Computed values

* HfZnSi (Pnma), (101) surface: r2SCAN meta-GGA surface energy σ 1.5 J/m²
* IrPd3Pt4Si4 (P-43m, #215), (111) facet: r2SCAN meta-GGA (remark: on the IrPt3 side of (111), next to Ir) r2SCAN CH4(g) dissociative chemisorption barrier 0.38 eV, CH4 dissociation barrier relative to the adsorbed molecule at the r2SCAN level 0.50 eV, r2SCAN saddle-point energy for CH4 dissociation 0.38 eV, r²SCAN co-adsorption energy of adjacent CH4 fragments 0.04 eV
* Li2Ca2Sn2Te5 (P-3m1, #164): a fit to the RPA's screening (on r2SCAN's bands) inverse screening length 1.14 Å⁻¹
* CsZr2(AsO4)3 (R-3c): r2SCAN+rVV10 formation enthalpy -2.3 eV atom⁻¹
* Lu2Ti3O7S2 (P2_1/m, #11): HSE06 hybrid DFT magnetic moment per atom 0.0 Bohr magnetons per atom
* InN (F-43m): r2SCAN meta-GGA incompressibility 139 GPa; vs observed: InN (wurtzite, P63mc): bulk modulus 139 GPa (X-ray)
* α-Fe2O3 (R-3c): r2SCAN+U calculated minimum direct energy gap 2.46 eV; vs observed: smallest direct gap 2.58 eV (corundum, photoelectrochemical spectral response)
* AgNiVO4 (R-3), (0001) surface, slab: large: the study of adsorption in HSE06 (starting from r2SCAN+rVV10's structures) CO adsorption energy (HSE06) -1.00 eV
* CaPd9Hg2 (R-3m), (0001) surface, another cut: r2SCAN meta-GGA surface energy σ 1.0 J/m²
* RhPt2As4P2 (Pbca): r2SCAN meta-GGA average volume per atom 17 A^3/atom
* ordered Mg0.75Zn0.25Se (I-42m, #121): r2SCAN+rVV10 shear modulus μ 19 GPa, Young's modulus 52 GPa
* Ni2In2Ga (P-3m1, #164): r2SCAN meta-GGA calculated bandgap 0.0 eV
* ScGaO3 (P63/mmc), (10-10) surface: r2SCAN meta-GGA IP 6.2 eV
* Nb2Mn2FeSi (Cmcm): r2SCAN meta-GGA shear modulus μ 120 GPa, Young's modulus 297 GPa
* Lu3AsS3 (Pm-3m, #221): HSE06 hybrid DFT calculated minimum direct energy gap 0.89 eV, calculated E_gap with SO coupling 0.78 eV
* AgInGa4Se8 (P1): r2SCAN+rVV10 average volume per atom 25 A^3/atom